[r²SCAN+rVV10 with HSE06 band edges] film of ZrSe₃(001) (P2₁/m) on HfSiO₄(101) (I4₁/amd): valence offset (film less substrate) = 1.09 eV, conduction offset (film less substrate) = -5.26 eV
[r²SCAN+rVV10 with HSE06 band edges] film of AlGaAs₂(100) (P4̄m2) [zincblende (110)] on InN(112̄0) (P6₃mc): valence offset (film less substrate) = 1.03 eV, conduction offset (film less substrate) = 2.10 eV
[r²SCAN+rVV10 with HSE06 band edges] film of Rb₂P₃(111) (Fmmm) on Si(111) (Fd3̄m): valence offset (film less substrate) = -0.280 eV, conduction offset (film less substrate) = -0.0388 eV
[r²SCAN+rVV10 with HSE06 band edges] film of MoTe₂(0001) (P6₃/mmc) on ZnCl₂(010) (Pna2₁): valence offset (film less substrate) = 3.70 eV, conduction offset (film less substrate) = -0.655 eV
[r²SCAN+rVV10 with HSE06 band edges] film of InSe(0001) (P6₃/mmc) on YN(100) (Fm3̄m): valence offset (film less substrate) = -1.02 eV, conduction offset (film less substrate) = -0.963 eV
[r²SCAN+rVV10 with HSE06 band edges] film of MgF₂(100) (P4₂/mnm) on ZrSiO₄(110) (I4₁/amd), fit 2: valence offset (film less substrate) = -2.64 eV, conduction offset (film less substrate) = 0.498 eV
[r²SCAN+rVV10 with HSE06 band edges] Cmcm InBr(010) on F-43m InP(110): valence offset (film less substrate) = 0.441 eV, conduction offset (film less substrate) = 0.365 eV
[r²SCAN+rVV10 with HSE06 band edges] Fm-3m SrS(100) on R-3m KSmS2(10-14) (remark: 4f levels left out): valence offset (film less substrate) = -0.0776 eV, conduction offset (film less substrate) = 0.248 eV
[r²SCAN+rVV10 with HSE06 band edges] film of InNbO₄(110) (P2/c) on CuAlS₂(110) (I4̄2d): valence offset (film less substrate) = -2.49 eV, conduction offset (film less substrate) = -0.754 eV
[r²SCAN+rVV10 with HSE06 band edges] Fm-3m CdF2(110) on R3m GeTe(11-20): valence offset (film less substrate) = -4.85 eV, conduction offset (film less substrate) = -0.332 eV
[r²SCAN+rVV10 with HSE06 band edges] P3121 BaZnO2(01-12) on Pm-3m BaSnO3(100), fit 2: valence offset (film less substrate) = 0.0754 eV, conduction offset (film less substrate) = 1.47 eV
[r²SCAN+rVV10 with HSE06 band edges] P42/mnm MnF2(100) on P21/c Pb2O3(10-1): valence offset (film less substrate) = 0.0122 eV, conduction offset (film less substrate) = 2.84 eV
[r²SCAN+rVV10 with HSE06 band edges] film of MoO₃(100) (Pnma) on ZrO₂(100) (P4₂/nmc): valence offset (film less substrate) = -1.88 eV, conduction offset (film less substrate) = -4.37 eV
[r²SCAN+rVV10 with HSE06 band edges] film of Na₂Te(110) (Fm3̄m) on BaTiO₃(110) (P4mm): valence offset (film less substrate) = 1.89 eV, conduction offset (film less substrate) = 1.33 eV
[r²SCAN+rVV10 with HSE06 band edges] film of GeAsSe(001) (Pnna) on BaHCl(001) (P4/nmm): valence offset (film less substrate) = 0.330 eV, conduction offset (film less substrate) = -1.83 eV
[r²SCAN+rVV10 with HSE06 band edges] film of SrTa₂O₆(100) (Pnma) on BaTiO₃(010) (Amm2): valence offset (film less substrate) = -0.505 eV, conduction offset (film less substrate) = 0.782 eV
[r²SCAN+rVV10 with HSE06 band edges] film of YPO₄(100) (I4₁/amd) on KYS₂(0001) (R3̄m): valence offset (film less substrate) = -5.81 eV, conduction offset (film less substrate) = -1.19 eV
[r²SCAN+rVV10 with HSE06 band edges] film of ZrMo₂O₈(001) (C2/c) on CuInSe₂(110) (I4̄2d): valence offset (film less substrate) = -3.50 eV, conduction offset (film less substrate) = 0.0858 eV
[r²SCAN+rVV10 with HSE06 band edges] film of CaO(100) (Fm3̄m) on Ca₄As₂O(001) (I4/mmm): valence offset (film less substrate) = -2.49 eV, conduction offset (film less substrate) = 0.961 eV
[r²SCAN+rVV10 with HSE06 band edges] film of CaS(100) (Fm3̄m) on RbLuO₂(0001) (R3̄m): valence offset (film less substrate) = -2.62 eV, conduction offset (film less substrate) = -4.40 eV
[r²SCAN+rVV10 with HSE06 band edges] Fm-3m GeTe(100) on F-43m BP(110): valence offset (film less substrate) = 0.813 eV, conduction offset (film less substrate) = -0.856 eV
[r²SCAN+rVV10 with HSE06 band edges] film of CdGeAs₂(110) (I4̄2d) on BaSnO₃(110) (Pm3̄m): valence offset (film less substrate) = 2.96 eV, conduction offset (film less substrate) = 0.825 eV
[r²SCAN+rVV10 with HSE06 band edges] film of Na₂O(111) (Fm3̄m) on SrSb₂O₆(112̄0) (P3̄1m): valence offset (film less substrate) = 1.14 eV, conduction offset (film less substrate) = -0.119 eV
[r²SCAN+rVV10 with HSE06 band edges] film of TiO₂(101) (I4₁/amd) on MoO₃(100) (Pnma), fit 2: valence offset (film less substrate) = 1.66 eV, conduction offset (film less substrate) = 2.05 eV
[r²SCAN+rVV10 with HSE06 band edges] film of CsGeI₃(112̄0) (R3m) on BaBiO₃(111) (C2/m): valence offset (film less substrate) = 0.830 eV, conduction offset (film less substrate) = 1.31 eV
[r²SCAN+rVV10 with HSE06 band edges] film of RbLaO₂(0001) (R3̄m) on BAs(111)B (F4̄3m), fit 2: valence offset (film less substrate) = -1.01 eV, conduction offset (film less substrate) = 1.99 eV
[r²SCAN+rVV10 with HSE06 band edges] film of RbHoO₂(0001) (R3̄m) on MoTe₂(0001) (P6₃/mmc) (remark: 4f levels left out): valence offset (film less substrate) = 0.137 eV, conduction offset (film less substrate) = 3.99 eV
[r²SCAN+rVV10 with HSE06 band edges] film of BaAgSb(0001) (P6₃/mmc) on InSe(0001) (P6̄m2): valence offset (film less substrate) = 1.16 eV, conduction offset (film less substrate) = 0.417 eV
[r²SCAN+rVV10 with HSE06 band edges] film of Ar(100) (Fm3̄m) on Al₂O₃(112̄3) (R3̄c), fit 2: valence offset (film less substrate) = -4.11 eV, conduction offset (film less substrate) = -1.90 eV
[r²SCAN+rVV10 with HSE06 band edges] film of AgBr(100) (Fm3̄m) on Ge(110) (Fd3̄m), fit 4: valence offset (film less substrate) = -1.15 eV, conduction offset (film less substrate) = 0.119 eV
[r²SCAN+rVV10 with HSE06 band edges] film of InVO₄(010) (Cmcm) on RbLuS₂(0001) (R3̄m): valence offset (film less substrate) = -3.70 eV, conduction offset (film less substrate) = -2.28 eV
[r²SCAN+rVV10 with HSE06 band edges] film of LaSeF(101̄0) (P6₃/mmc) on SnO(001) (P4/nmm): valence offset (film less substrate) = -1.04 eV, conduction offset (film less substrate) = 1.16 eV